crystal; system; functional; remark; result
reaction CoCp(CO)* → Co(Cp)* + CO* on Co(0001); -; r2SCAN+rVV10//rev-vdW-DF2; this method puts whole depositions too far uphill; reaction energy relative to isolated adsorbed species, without coadsorbate interactions 0.20 eV
vacant O site in amorphous In–Ga–Zn oxide (In:Ga:Zn = 2:1:2); averaged over oxygen sites bound to 1 indium, 1 gallium and 2 zinc atoms; r2SCAN; "a learned potential made the glass; not checked against measurements"; site energy relative to the O-site mean in charge state +2 0.05 eV
regular Ga–O bond near the interface between amorphous In3GaZn2O8 and amorphous Al2O3 on top of it; 0.4 Å into the amorphous Al2O3 from interface 1, total charge 0, reaction: Ga-O + HF → Ga-F + H-O; r2SCAN + harmonic transition-state theory; "one path at one site in one model; only H's modes are counted, with one too many at the saddle; no tunnelling; not checked against measurements"; "H/D KIE for the forward step at 125 °C 1.0; H/D KIE for the forward step at 400 °C 1.0"
gas-phase dissociation GaHEt → GaEt + H; -; r2SCAN-D4//ωB97X-D3(BJ); not checked against measurements; bond dissociation energy D_0 1.82 eV
HfF4 (100) surface; reaction Hf(Me2amd)2* + F* + H(Me2amd)(g) → Hf(Me2amd)3* + HF(g) (Me2amd = N,N'-dimethylacetamidinate) at a top Hf atom (originally bonded to 6 F), simulation cell with a 1.52 nm² cross-section parallel to the surface; HSE06-D3(BJ)//r2SCAN+rVV10; "not checked against measurements; a state may be metastable"; reaction energy for uptake of the ligand 0.82 eV
gas-phase dissociation WOCl4(OMe2)⁺ → WCl4(OMe2)⁺ + O; -; ωB97M-V//ωB97X-D3(BJ); not checked against measurements; dissociation energy D_0 3.49 eV
a Si dangling bond (backed by two Si and one O) near the interface of SiO2 on Si0.75Ge0.25(001) strained to Si; 0.7 Å into the Si0.75Ge0.25 from interface 2, total charge 0, reaction: Si-H + H′2 → Si-H′ + HH′; r2SCAN+rVV10; "one path at one site in one model; the same calculation in HSE06 missed its lab check"; forward barrier height 1.47 eV
LaScO3 perovskite; (110) film, 0% epitaxial strain, P-1 structure; r2SCAN+rVV10; not checked against measurements; "strain energy with respect to the stress-free structure 3.1 meV per formula unit; mean of the two in-plane principal stresses (tension taken as positive) 0.0 GPa"
hydroxylated monoclinic HfO2(-111), with 2.3 terminal OH and 2.3 bridging OH per nm², after adsorbing 4.6 HCl per nm²; 1.31 nm² cell; r2SCAN+rVV10; -; "highest occupied energy level of the slab with respect to vacuum -7.81 eV; lowest empty electronic level of the slab, measured from vacuum -3.34 eV"
Σ39 (752)[-111] symmetric tilt grain boundary in fcc Rh; -; PBEsol + Landauer transport; the same calculation in r2SCAN missed its lab check; "RA 0.446 fΩ m²; mean reflection coefficient for electrons 50.6 %; G/A (Landauer) 1.134 ×10¹⁵ S/m²"
a-In–Ga–Zn–O with cation ratio In:Ga:Zn = 4:1:1; "Zn atom (bonded to 4 O; 2.31 Å from the defect) at interstitial H (charge -1; as a hydroxyl; nearest metals Zn at 2.3 Å, Ga at 2.5 Å, In at 2.5 Å, Zn at 2.7 Å and Ga at 2.8 Å)"; r2SCAN; "not checked against measurements; a learned potential made the glass; it may ionize in a larger cell; metals trap two of the electrons, and in HSE06 such forms are almost never as stable as charge +1; without the cell's charged background, about 0.2 eV higher per unit of positive charge; with the core hole its sign may differ"; "Zn 1s XPS binding energy shift (initial-state approximation) referenced to the mean of all Zn sites in the defect-free film 0.36 eV; change in the atom's initial-state Zn 1s binding energy on introducing the defect 0.00 eV"
a-In–Ga–Zn–O with cation ratio In:Ga:Zn = 5:1:3; "O atom (bonded to 2 In and 2 Zn; 3.14 Å from the defect) at an O vacancy (charge +2; the missing O was bonded to 3 In and 1 Zn; nearest metals In at 2.3 Å, In at 2.7 Å, Zn at 2.7 Å, In at 2.8 Å and In at 3.4 Å)"; LAK on r2SCAN geometries; "such values missed their lab check; a learned potential made the glass; includes a lasting rearrangement of the glass"; ¹⁷O quadrupole coupling constant (C_Q) 2.81 MHz